1. amorphous InGaZnO4, Zn atom (neighbours O at 1.91, 2.10, 2.13, 2.16 and 2.18 Å; nearest metal Ga at 2.81 Å; 2.59 Å from the defect) at interstitial H (charge 0; as H on metal; nearest metals Zn at 2.0 Å, Ga at 2.3 Å, Ga at 2.5 Å, Zn at 2.6 Å and Zn at 2.7 Å): HSE06 on r2SCAN geometries (remark: a learned potential made the glass; the structure isn't a minimum in HSE06; this form is never the stable one in HSE06) net s spin on the atom (in its PAW sphere) -0.002 electrons, net p spin on the atom (in its PAW sphere) -0.002 electrons, net d spin on the atom (in its PAW sphere) 0.003 electrons
2. bare Mo(110) slab, reaction Si(nBu)(OH)3 → Si(nBu)(OH)2* + OH* (Si(nBu)(OH)3 = butyltrihydroxysilane), 1.12 nm² supercell, gas pressure 10 Pa: transition-state theory on r2SCAN+rVV10 (remark: this method missed its lab check on sticking probabilities) log10 of the prefactor of the reaction from the adsorbed state in s⁻¹ (250 °C) 13.1, log10 of the rate constant of the reaction from the adsorbed state in s⁻¹ (250 °C) 11.5
3. encounter complex for gas-phase conversion of CuI and Si2H6 into CuH and SiH3SiH2I by ligand exchange, calculated as a singlet: ωB97M-V//ωB97X-D3(BJ) (remark: not checked against measurements) enthalpy at 298 K relative to the separated reactants -89.3 kJ/mol
4. unimolecular decomposition of the isolated SnF2(OH) cation to SnF2 + OH⁺: ωB97M-V//ωB97X-D3(BJ) (remark: not checked against measurements) dissociation energy at 0 K 5.15 eV
5. hydroxylated monoclinic HfO2(-111) surface with terminal and bridging OH densities of 2.3 and 2.3 nm⁻², respectively, reaction O-Hf(MeCp)2(OMe)* + H2O → O-Hf(MeCp)2(OH)* + MeOH (co-reactant's ligand exchange; following O-H* + Hf(MeCp)2Me(OMe) → O-Hf(MeCp)2(OMe)* + CH4; the grafted Hf is bonded to one O of the surface), 1.31 nm² slab cell: HSE06-D3(BJ)//r2SCAN+rVV10 (remark: r2SCAN+rVV10 missed its lab check on barriers; a higher saddle may lie on the way; the barrier may be largely the molecule's release from another site) activation barrier (from the adsorbed state) 1.63 eV, transition-state energy (relative to the separated reactants) 0.46 eV, reverse barrier (from the adsorbed products) 1.04 eV
6. bare Si(100), with buckled dimers (p(2×2)), etch step XeF2(g) → 2 F (each on 1 Si) + Xe (near the surface, with no covalent bond to it) (XeF2 breaking its Xe-F bond), 1.18 nm² cell: r2SCAN+rVV10 (remark: not checked against measurements; no saddle was found) activation barrier (from the start of the path) 0.00 eV
7. amorphous InGaO_x (In/Ga = 1/1), O atom (bonded to 3 In; 3.51 Å from the defect) at an O vacancy (charge 0; the missing O was bonded to 3 In; nearest metals In at 1.7 Å, In at 1.9 Å, In at 2.6 Å, Ga at 3.4 Å and Ga at 3.5 Å): r2SCAN (remark: not checked against measurements; a learned potential made the glass; with the core hole its sign may differ) initial-state O 1s binding-energy shift (relative to its element's mean in the defect-free film) -0.13 eV, initial-state O 1s binding-energy shift (relative to the same atom without the defect) 0.01 eV
8. clean (100) surface of MgO, reaction Mg* + 2 Hacac(g) → Mg vacancy holding 2 H + Mg(acac)2(g) at a top Mg atom (originally bonded to 5 O), lateral cell area of 1.41 nm²: HSE06-D3(BJ)//r2SCAN+rVV10 (remark: r2SCAN+rVV10 missed its lab check on which materials etch) overall reaction energy per atom removed 0.18 eV
9. a 2-atom Au cluster on Pt(111), lowest flat-lying form: r2SCAN+rVV10 (remark: the program warned about an electronic state) shortest Au-Au distance within the cluster 2.75 Å, shortest distance to a surface Pt atom 2.67 Å, net Bader charge on the cluster 0.01 e, net Hirshfeld spin moment on the cluster 0.0 μB, adhesion energy against the free cluster frozen in this shape (positive if bound) 4.74 eV
10. substrate-free ZrO2 film with a thickness of 5 cation layers, cut parallel to the (111) plane of the polar Pca21 crystal, top and bottom surfaces each with 5 adsorbed H2O per 46 Å² cell, polar direction c: r2SCAN+rVV10 (remark: not checked against measurements) mean bond length in cation layer 1 (counted from the polarization's positive face) 2.130 Å, mean bond length in cation layer 2 (counted from the polarization's positive face) 2.136 Å, mean bond length in cation layer 3 (counted from the polarization's positive face) 2.137 Å, mean bond length in cation layer 4 (counted from the polarization's positive face) 2.137 Å, mean bond length in cation layer 5 (counted from the polarization's positive face) 2.140 Å
11. non-crystalline In–Ga–Zn oxide with [In]:[Ga]:[Zn] = 1:3:6, O atom (of those within 4 Å) whose 1s level changes most at an O vacancy (charge +2): r2SCAN with half a core hole (remark: such values missed their lab check; a learned potential made the glass; some sites aren't minima in HSE06; some sites include a lasting rearrangement of the glass) onset of the O K-edge absorption (where the cross-section reaches 0.25 Mb, with 1 eV broadening, calibrated to ZnO's measured peak, mean over 17 sites) 531.91 eV, onset of the O K-edge absorption (where the cross-section reaches 0.25 Mb, with 1 eV broadening, calibrated to ZnO's measured peak, lowest of 17 sites) 531.02 eV, onset of the O K-edge absorption (where the cross-section reaches 0.25 Mb, with 1 eV broadening, calibrated to ZnO's measured peak, highest of 17 sites) 532.61 eV, scatter (1σ) of the onset of the O K-edge absorption (over 17 sites) 0.50 eV, onset of the O K-edge absorption (where the cross-section reaches 0.25 Mb, with 1 eV broadening, calibrated to ZnO's measured peak, mean over the 3 sites where it's bonded to 2 Ga and 1 Zn) 532.27 eV, onset of the O K-edge absorption (where the cross-section reaches 0.25 Mb, with 1 eV broadening, calibrated to ZnO's measured peak, mean over the 3 sites where it's bonded to 1 In, 1 Ga and 1 Zn) 531.61 eV
12. adsorbed RuCl3 on the Ru/Si-terminated (110) surface of CsCl-type RuSi: detailed balance with unit sticking on optB88-vdW//rev-vdW-DF2 (remark: the same calculation in rev-vdW-DF2 missed its lab check on binding energies) log10 of the desorption rate constant in s⁻¹ (200 °C) -25.4, log10 of the desorption rate constant in s⁻¹ (300 °C) -17.7, log10 of the desorption rate constant in s⁻¹ (400 °C) -12.2
13. an isolated pair of neutral Si and Pd atoms, lowest electronic state found, head-on collision, by centre-of-mass energy: scalar-relativistic Hartree-Fock (remark: not checked against measurements) distance of closest approach (at 1000 eV) 0.532 Å, distance of closest approach (at 3000 eV) 0.3614 Å
14. Langmuir–Hinshelwood step SiCH3* + H* → CH4* + Si* on Si-terminated tetragonal WSi2(112): rev-vdW-DF2 (remark: not checked against measurements) reaction energy (each species adsorbed separately) 0.44 eV
15. the reactant complex of the gas-phase reaction Si(CH3)2(N(CH3)2)2 + cyclo[OSiH2OSiH2OSiH2] → Si(CH3)2(N(CH3)2)(OSiH2OSiH2OSiH2N(CH3)2), singlet; second reactant: a molecular model of a siloxane ring of three Si; surface modeled: silica: ωB97X-D3(BJ) Si-N distance (bond that the reaction breaks) 1.81 Å, Si-N Mayer bond order (bond that the reaction breaks) 0.83, Si-O distance (bond that the reaction breaks) 1.67 Å, Si-O Mayer bond order (bond that the reaction breaks) 0.98, Si-O distance (bond that the reaction forms) 3.14 Å, Si-O Mayer bond order (bond that the reaction forms) 0.02
16. 4H-SiC (space group P63mc), B on Si's site, in its lowest form at each charge: HSE06 (remark: not checked against measurements) lowest principal value of the elastic dipole (positive if it expands the crystal) (charge -1, Fermi level at the valence band top) -10.5 eV, middle principal value of the elastic dipole (positive if it expands the crystal) (charge -1, Fermi level at the valence band top) -10.5 eV, highest principal value of the elastic dipole (positive if it expands the crystal) (charge -1, Fermi level at the valence band top) -6.1 eV
17. perovskite polymorph of SrTiO3, (110) film clamped to the lattice of LaNiO3, space group Imma, pseudocubic axes a ≤ b, single domain at 0 K and fixed strain: LDA (remark: the same calculation in r2SCAN+rVV10 missed its lab check; functionals disagree over twofold along one direction; functionals disagree on whether it's polar; omits the quantum motion that keeps real SrTiO3 non-polar) lowest principal static permittivity 83.3, middle principal static permittivity 434, highest principal static permittivity 482
18. β-Si3N4 (space group P63/m, No. 176), O substitutional on N (O_N), -1 charged defect at the 2c N site on the threefold rotation axis: PBEsol (remark: its small supercell probably lowers the symmetry) distance from O to Si (the 2 nearest Si among the neighbors of O and of its starting site) 1.65 Å, stretching force constant between O and Si (the 2 nearest Si among the neighbors of O and of its starting site) 21.6 eV/Å², distance from O to Si (the 3rd nearest Si among the neighbors of O and of its starting site) 3.45 Å, stretching force constant between O and Si (the 3rd nearest Si among the neighbors of O and of its starting site) -0.4 eV/Å²
19. fluorosilicate glass (SiOF) with 7% F (modelled as Si36F8O68), one H2 molecule: PBE0-D3(BJ) on r2SCAN+rVV10 geometries (remark: not checked against measurements; the glass is a bond-switching model) solution energy at the lowest site (from the free gas, negative if bound, median over 5 cells) -0.14 eV
20. Co (space group P63/mmc), under a constant hydrostatic tension of 2 GPa, in tension along [2-1-10], other stresses relaxed, stress and strain counted from the hydrostatic state: PBEsol lowest phonon frequency (over a small supercell's wavevectors without the translations, negative if imaginary, at 7.5% tensile strain) 3.20 THz
21. a shorted capacitor of polar (Pca21) Hf0.5Zr0.5O2 (001) between W(110) electrodes, 8 cation planes thick, ordered alloy, bcc W strained to fit the film, abrupt single-domain model, polarization counted from cubic fluorite, with 1/6 O removed for each outermost cation at its top interface: RPBE on r2SCAN+rVV10 geometries (remark: not checked against measurements) difference between the polarities in the two interfaces' mean electron barrier (polarized up minus down) -0.05 eV, energy difference between the polarities (polarized up minus down) 0.09 J/m²
22. bare TiN(100) substrate compared with an amorphous Si3N4 substrate exposing 4.3 NH2 and 4.3 NH sites per nm², initial uptake of RuO4 after the inhibitor pyridine (100 Pa; a full layer wherever it stays), precursor pressure of 10 Pa: transition-state theory on optB88-vdW//r2SCAN+rVV10 (no better than guessing on published processes) (remark: r2SCAN+rVV10 missed its lab check on sticking probabilities; first steps on ideal surfaces, not a film's selectivity; one patch of a glass that a learned potential made; the slab has a lower form; this approach missed its lab check on selectivity; uptake on TiN(100) may be too high) log10 of the uptake rate on TiN(100) over that on Si3N4 (150 °C) 7.9, log10 of the uptake rate on TiN(100) over that on Si3N4 (250 °C) 7.3
23. [Co(C6H6O7)(H2O)3] (solvent: water), octahedral, quartet, ligand bound by 1 alcohol OH and 2 carboxyl O, protonated at carboxyl O and coordinated alcohol O; ligand, in any protonation state: citrate: B3LYP-D4/C-PCM with 12 explicit outer waters mean bond length from Co to the ligand's carboxyl O 2.084 Å, mean bond length from Co to the ligand's alcohol OH 2.171 Å, mean bond length from Co to water 2.135 Å, number of hydrogen bonds donated to the outer waters 7, number of hydrogen bonds accepted from the outer waters 7
24. hafnium-doped, cation-deficient Al0.75Sc0.25N, hexagonal BN-like polymorph with planarity enforced, 12.5% dopant and 4.17% compensating vacancies on cation sites, 0 GPa, Al28Sc12Hf6N48 quasirandom supercell, single configuration: PBEsol (remark: not checked against measurements) energy relative to the wurtzite phase 33.4 meV per formula unit
25. gas-phase reaction Fe(dmbd)(CO)3 → Fe(dmbd)(CO)2 + CO, dmbd: 2,3-dimethylbutadiene: CCSD(T)//PBE0-D3(BJ) (remark: a ground state's spin is unsure; a large T1 diagnostic) bond dissociation enthalpy at 298 K 210.3 kJ/mol
26. hexagonal Ru (space group P63/mmc, No. 194), interstitial C atom at a coherent twin interface on the (10-11) plane: r2SCAN (remark: not checked against measurements) segregation energy (on the lowest site in the fault, negative if bound) -0.414 eV
27. one Na atom on free-standing pristine monolayer h-BN, at 6% biaxial tension, at the transition state for passing through: r2SCAN+rVV10 distance from the sheet's mid-plane 0.13 Å, Bader charge of Na 0.82 e, Hirshfeld moment of Na 0.11 μB, net spin moment 1 μB, shortest Na-N distance 2.04 Å, shortest Na-B distance 2.19 Å
28. amorphous InZnO_x (In/Zn = 1/2), O atom (bonded to 3 In and 1 Zn; 3.31 Å from the defect) at interstitial H (charge -1; as H on metal; nearest metals Zn at 1.7 Å, Zn at 1.7 Å, Zn at 1.8 Å, Zn at 2.8 Å and In at 3.2 Å): HSE06 on r2SCAN geometries (remark: such values missed their lab check; a learned potential made the glass; it may ionize in a larger cell; usually not the lowest form at this charge) quadrupole coupling C_Q of ¹⁷O 2.45 MHz
29. zinc-blende InP (space group F-43m, No. 216), O substitutional on P (O_P), charge state +1, free-carrier scattering neglected, defect concentration 1 × 10²⁰ cm⁻³: HSE06 (partly with r2SCAN force constants) + T-matrix and Boltzmann transport (remark: the same calculation in r2SCAN missed its lab check on dopants that give free carriers; the defect's scattering is probably a little low; the change in the bonds probably reaches beyond the atoms calculated) lattice thermal conductivity at 300 K (with only the defect's force-constant change) 46.2 W/(m K)
30. excess Co atom dissolved in fluorosilicate glass (SiOF) at 7% F, charge state 0, averaged over cells: PBEsol on r2SCAN geometries (remark: not checked against measurements; the glass is a bond-switching model; an electronic state is unsure) barrier to migrate 10 Å from its lowest site 1.09 eV
31. BaPd (space group Cmcm), axes a < c < b: r2SCAN + Boltzmann transport with electron-phonon scattering (remark: this method missed its lab check; may not be converged) phonon-limited resistivity at 295 K (along a) 52.6 μΩ cm, phonon-limited resistivity at 295 K (along b) 46.3 μΩ cm, phonon-limited resistivity at 295 K (along c) 24.1 μΩ cm, phonon-limited resistivity at 295 K (from the conductivity's mean over directions) 36.6 μΩ cm, electron mean free path at 295 K, as ρλ over the phonon-limited resistivity 25.5 nm
32. trigonal Pd2Al3 (space group P-3m1, No. 164), interstitial Al (Al_i), most stable open-site configuration found, dumbbells excluded: r2SCAN + dilute-defect thermodynamics with r2SCAN vibrations (remark: not checked against measurements) log10 of the equilibrium concentration per lattice site at 400 °C (stoichiometric crystal) -4.0, log10 of the equilibrium concentration per lattice site at 400 °C (0.2 at.% excess Al) -3.3, log10 of the equilibrium concentration per lattice site at 400 °C (0.2 at.% excess Pd) -5.0